Calculations on In substituting for Ga in MgPt5Ga (P4/mmm) (1 in 4) with optB88-vdW (remark: doubtful: it includes the strain energy of another functional's geometry) yield a substitution energy of 0.87 eV.